First-principles data

| Crystal | Space group | Case | Functional | Computed E_gap [eV] | measured |
|---|---|---|---|---|---|
| TcSc3 | P4/mmm, #123 | - | r²SCAN | 0.00 | - |
| AsPS4 | C2221 | - | HSE06+D3 | 2.76 | - |
| NiCs2Sb2 | Cmcm, #63 | - | r2SCAN+rVV10 | 0.61 | - |
| ZnCuScP2 | P3m1, #156 | - | HSE06 | 0.39 | - |
| AuAg | P4/nmm, #129 | - | r²SCAN | 0.00 | - |
| GaZnPt6 | Fm-3m, #225 | - | r²SCAN | 0.00 | - |
| Cs3Te4Cl2 | Cmmm, #65 | spin-restricted | r2SCAN+rVV10 | 0.00 | - |
| Co2CaO4 | P2/m, #10 | - | r2SCAN+U | 2.50 | - |
| W3Nb5Li5O24 | R3, #146 | - | HSE06 | 4.55 | - |
| ZrP2O6F2 | P-3m1, #164 | - | HSE06 | 6.00 | - |
| AgTlNa2F6 | R3, #146 | - | r²SCAN | 1.80 | - |
| Y3HgInBr12 | C2 | - | HSE06 | 1.63 | - |
| PbSr3S4 | I4/mmm, #139 | - | r²SCAN | 1.99 | - |
| Cr3Sc2O12 | P213, #198 | - | r²SCAN | 2.75 | - |
| ScBaCsBr6 | P21, #4 | - | HSE06 | 4.66 | - |
| PdCa | Cmcm, #63 | - | r²SCAN | 0.00 | - |
| Pb3Se2Br2 | R-3m, #166 | - | HSE06 | 1.54 | Pb3Se2Br2 (cubic): band gap = 1.48 eV |
| MgLuLiN2 | P3m1, #156 | - | DD-r2SCANH with spin-orbit coupling | 3.75 | - |
| InLu3Ge4O14 | R-3m, #166 | - | DD-r2SCANH with spin-orbit coupling | 5.48 | - |
| AuLa3 | Cmcm, #63 | - | r²SCAN | 0.00 | - |
| AlPbF5 | P4, #75 | - | r²SCAN | 5.43 | - |
| Al2Ba | Fd-3m, #227 | - | BEEF-vdW | 0.00 | - |
| Ta3Ag2TeS6 | Amm2, #38 | - | r²SCAN | 0.00 | - |
| NOF3 | Pnma, #62 | - | HSE06 | 7.65 | - |
| MgSbAs | I212121, #24 | - | r2SCAN+rVV10 | 1.10 | - |
| Sc3As2S | I4/mmm | - | r²SCAN | 0.00 | - |
| Li2MgF4 | C2/m | - | HSE06 | 9.38 | - |
| PtNb4Hf2 | I4/mmm, #139 | - | r²SCAN | 0.00 | - |
| Ca2OF2 | P-3m1, #164 | - | r²SCAN | 5.23 | - |
| BiAu2P2 | C2/m, #12 | - | HSE06 | 0.12 | - |
| BN | Imm2, #44 | - | HSE06 | 3.10 | BN (adamantine): band gap = 6.5 eV (300 K) |
| CuNaTe | P4/nmm, #129 | - | HSE06 | 1.74 | - |